Simulation summary

antipolar orthorhombic (Pbca) HfO2 with La on 6.25% of the cation sites and compensating vacancies on 1.56% of the O sites, clamped to the polar phase's (001) plane at 0% biaxial strain, in its own lowest orientation, one quasi-random Hf30La2O63 cell | r2SCAN+rVV10 | effective coordination number of La: 6.5 | d_mean(La), bond length: 2.389 Å | effective coordination number of Hf: 6.7 | d_mean(Hf), bond length: 2.136 Å | effective coordination number of O: 3.4 | d_mean(O), bond length: 2.140 Å
lanthanum and phosphorus co-doped tetragonal-phase Hf0.5Zr0.5O2 (P42/nmc), at 9.38% and 9.38% of cation sites, respectively, stress-free, one quasi-random Hf13Zr13La3P3O64 cell | r2SCAN+rVV10 (remark: the tetragonal cell is distorted, and is tetragonal only on average) | effective coordination number of La: 7.4 | d_mean(La), bond length: 2.420 Å | effective coordination number of Hf: 6.1 | d_mean(Hf), bond length: 2.114 Å | effective coordination number of Zr: 6.1 | d_mean(Zr), bond length: 2.128 Å
tetragonal (P42/nmc) HfO2 with La on 3.12% of the cation sites and P on 3.12% of the cation sites, stress-free, one quasi-random Hf30LaPO64 cell | r2SCAN+rVV10 (remark: the tetragonal cell is distorted, and is tetragonal only on average) | effective coordination number of La: 7.8 | d_mean(La), bond length: 2.411 Å | effective coordination number of Hf: 6.5 | d_mean(Hf), bond length: 2.128 Å | effective coordination number of P: 4.0 | d_mean(P), bond length: 1.559 Å
antipolar orthorhombic (Pbca) Hf0.75Zr0.25O2 with La on 12.5% of the cation sites and compensating vacancies on 3.12% of the O sites, stress-free, one quasi-random Hf21Zr7La4O62 cell | r2SCAN+rVV10 | effective coordination number of La: 7.0 | d_mean(La), bond length: 2.421 Å | effective coordination number of Hf: 6.5 | d_mean(Hf), bond length: 2.125 Å | effective coordination number of Zr: 6.6 | d_mean(Zr), bond length: 2.153 Å
antipolar orthorhombic (Pbca) Hf0.5Zr0.5O2 co-doped with 12.5 cat.% La and 6.25 cat.% Mo, stress-free, one quasi-random Hf13Zr13La4Mo2O64 cell | r2SCAN+rVV10 | effective coordination number of La: 6.9 | d_mean(La), bond length: 2.385 Å | effective coordination number of Hf: 6.6 | d_mean(Hf), bond length: 2.138 Å | effective coordination number of Zr: 6.6 | d_mean(Zr), bond length: 2.149 Å
tetragonal P42/nmc HfO2:La (12.5% of cation sites) with compensating vacancies on 3.12% of O sites and the dopants occupying adjacent cation planes in sequence, normal to the a axis of the polar phase, stress-free, Hf28La4O62 cell | r2SCAN+rVV10 (remark: the tetragonal cell is distorted, and is tetragonal only on average) | effective coordination number of La: 7.3 | d_mean(La), bond length: 2.436 Å | effective coordination number of Hf: 6.6 | d_mean(Hf), bond length: 2.134 Å | effective coordination number of O: 3.3 | d_mean(O), bond length: 2.149 Å
perovskite cell of 8 BaTiO3 units with co-substitution of 1 Ti by Mg and 2 Ba by La, lowest arrangement found, stress-free, space group Cm | r2SCAN+rVV10 (remark: not checked against measurements) | effective coordination number of La: 10.9 | maximum displacement of lanthanum atoms from their ideal sites: 0.23 Å | average bond length at the Ti sites: 1.953 Å | d_min of Ti bonds: 1.854 Å | effective coordination number of Ti: 5.5 | maximum displacement of titanium atoms from their ideal sites: 0.18 Å
Hf0.5Zr0.5O2:(La,Ta) in the polar Pca2₁ phase, on 6.25% and 6.25% of cation sites respectively, clamped to the polar phase's (001) plane at 0% biaxial strain, in its own lowest orientation, one quasi-random Hf14Zr14La2Ta2O64 cell | r2SCAN+rVV10 | effective coordination number of La: 6.8 | d_mean(La), bond length: 2.372 Å | effective coordination number of Hf: 6.7 | d_mean(Hf), bond length: 2.134 Å | effective coordination number of Zr: 6.7 | d_mean(Zr), bond length: 2.148 Å